DFT results

DD-r2SCAN predicts that Pd on Ga's site in wurtzite GaN [P63mc] (net spin 3 μB at charge 0 and 2 μB at charge -1) (remark: such values missed their lab check) has an emission width at 0 K (electron capture at charge 0) of 0.40 eV and an emission width at 0 K (hole capture at charge -1) of 0.38 eV.
vdW-DF2 gives Me2AlCl on bare IrO<sub>2</sub>(110) (coverage 0.83 × 10¹⁴ cm⁻², molecular state) (remark: the thin slab distorts; at best metastable, as a reacted form is lower in r2SCAN+rVV10) a shortest bond from adsorbate Al to surface O of 1.84 Å.
HSE06 (relaxed in HSE06) predicts that interstitial O<sub>2</sub> in a-InGaZnO with In:Ga:Zn = 1:1:2 (site: beside a void, form at q = 0: triplet O<sub>2</sub>, metal bonds: none on either O, E<sub>C</sub> − E<sub>F</sub> = 0 eV, reference: O<sub>2</sub>(g)) (remark: a learned potential made the glass; not checked against measurements, and a related check on crystals missed; without dispersion; one site in one model) has a formation energy (charge 0) of 0.74 eV.
r2SCAN ΔSCF on r2SCAN+rVV10 geometries predicts that a C atom (in a molecule with no bond to the surface; bonded to 2 O and C) of intact adsorbed CF3COOH on a-Al<sub>2</sub>O<sub>3</sub> with OH coverage of 7.2 nm⁻² (adsorbate coverage of 0.90 per nm²) (remark: not checked against measurements; one small patch, and a learned potential made the glass; the surface is metastable, as it has a lower form; at best metastable, as a reacted form is lower) has an initial-state part of the C 1s shift (relative to C bonded to 2 O and C in gaseous CF3COOH) of -0.30 eV.
DFT (r2SCAN) gives an O atom (bonded to 1 Ga and 3 Zn; 3.48 Å from the defect) at interstitial H (charge -1; as a hydroxyl; nearest metals Ga at 2.3 Å, In at 2.7 Å, In at 2.7 Å, Zn at 3.1 Å and In at 3.2 Å) in amorphous oxide with a metal composition of In:Ga:Zn = 3:1:2 (remark: not checked against measurements; a learned potential made the glass; metals trap two of the electrons, and in HSE06 such forms are almost never as stable as charge +1; includes a lasting rearrangement of the glass; without the cell's charged background, about 0.2 eV higher per unit of positive charge; with the core hole its sign may differ) an initial-state O 1s binding-energy shift (relative to its element's mean in the defect-free film) of 0.08 eV and an initial-state O 1s binding-energy shift (relative to the same atom without the defect) of 0.29 eV.
DFT-PBEsol gives the (101) twinning boundary in the β polymorph of Ga<sub>2</sub>O<sub>3</sub> (remark: not checked against measurements) a work of separation of 2.60 J/m².
ωB97M-V//ωB97X-D3(BJ) gives the gas-phase reaction Hf(CH3O)(MeCp)2(CH3) + cyclo[NHSiH2NHSiH2] → Hf(cyclo[NSiH2NHSiH2])(MeCp)2(CH3) + CH3OH (second reactant: a molecular model of a silazane ring of two Si; surface modeled: silicon nitride) (remark: not checked against measurements; a structure keeps a stray imaginary mode) a reaction enthalpy at 298 K of 32.8 kJ/mol, a Gibbs energy of reaction at 100 °C and 1 bar of 40.8 kJ/mol, a Gibbs energy of reaction at 200 °C and 1 bar of 43.1 kJ/mol, a Gibbs energy of reaction at 300 °C and 1 bar of 45.5 kJ/mol and a Gibbs energy of reaction at 400 °C and 1 bar of 48.0 kJ/mol.
PBEsol on HSE06 geometries predicts that Sc on Hf's site in monoclinic HfO2 [P21/c] (charge 0, spin 1/2, about C1 symmetry, nucleus: Hf with 7 O at 2.03 to 2.21 Å, 2.14 Å from the atom with the most spin) (remark: a lower, rearranged state exists) has a net spin on the atom (in its Voronoi cell) of -0.010 electrons.
r2SCAN-D4//ωB97X-D3(BJ) gives a gas-phase ligand-exchange intermediate (reactants RuCl2(CO)3 + BH3, products RuHCl(CO)3 + BH2Cl) (in the singlet state, with the new bonds and those yet to be cleaved) (remark: not checked against measurements) an enthalpy at 298 K relative to the separated reactants of -168.2 kJ/mol.
ωB97X-D3(BJ) predicts that gaseous NHCl2⁺ (doublet, cation of: dichloroamine) has a zero-point energy of 0.458 eV.
harmonic transition-state theory on optB88-vdW//rev-vdW-DF2 gives the elementary step *AlBr + *H → *Al + *HBr on the Al-terminated (110) surface of Al<sub>3</sub>Ta (remark: the same calculation in rev-vdW-DF2 missed its lab check on barriers; only an estimate, as no saddle converged) a log10 of the backward rate constant in s⁻¹ (300 °C, per site at unit coverages) of 12.4.
r2SCAN ΔSCF gives a Zn atom (neighbours O at 2.04, 2.04, 2.04, 2.08 and 2.15 Å; nearest metal In at 2.99 Å) in amorphous In-Zn-O with In:Zn = 1:1 (defect-free quenched configuration #3) (remark: not checked against measurements; a learned potential made the glass) a core-level Zn 2p binding-energy shift (relative to its element's mean in the defect-free film) of -0.08 eV.
ωB97M-V//ωB97X-D3(BJ) gives the gas-phase dissociative electron attachment e⁻ + Bi(vinyl) → Bi + C2H3⁻ (remark: not checked against measurements) a thermochemical threshold energy at 0 K of 1.49 eV.
optB86b-vdW on r2SCAN geometries gives vacancy-mediated migration of Al in Mo<sub>2</sub>N [I4<sub>1</sub>/amd] (on the Mo sublattice, in a pair with one Mo vacancy) (remark: the same calculation in r2SCAN missed its lab check; the host's order may not be its lowest; the perfect host can distort, which makes this less sure; may not be converged with the cell's size) an activation energy of diffusion at a fixed vacancy concentration of 2.68 eV.
LC-ωPBE-D3(BJ)/SMD//B3LYP-D4 predicts that the F⁻-assisted aqueous reaction Si(NH<sub>2</sub>)<sub>2</sub>(OH)-NHSiH<sub>3</sub> + H2O (Si–N cleavage, silicon nitride cluster model) (explicit solvation by 3 further H2O, 1 mol dm⁻³ etchant, by an associative mechanism) (remark: this method missed its lab check) has a Gibbs energy of the reactant complex relative to the separated reactants (25 °C) of 16.6 kJ/mol, a Gibbs energy of the first transition state relative to the separated reactants (Si-O forms, 25 °C) of 77.0 kJ/mol, a Gibbs energy of the first intermediate relative to the separated reactants (adduct, 25 °C) of 59.8 kJ/mol, a Gibbs energy of the second transition state relative to the separated reactants (2 H transfers, 25 °C) of 59.1 kJ/mol, a Gibbs energy of the second intermediate relative to the separated reactants (adduct, 25 °C) of 3.1 kJ/mol and a Gibbs energy of the third intermediate relative to the separated reactants (adduct, 25 °C) of 54.0 kJ/mol.
r2SCAN+rVV10 gives the reaction RuCp2 → C10H9Ru* + H* (by C-H scission; RuCp2 = bis(cyclopentadienyl)ruthenium) at a full inhibitor layer of pyridine (bound by pyridine → pyridine*; 2.5 per nm²) on bare Ru(0001) (1.57 nm² cell) (remark: the inhibitors move aside, over an unknown barrier) a Bader charge of the reacting Ru atom at the transition state of 0.07 e, a Bader charge of the reacting C atom at the transition state of -0.29 e and a Bader charge of the reacting H atom at the transition state of 0.00 e.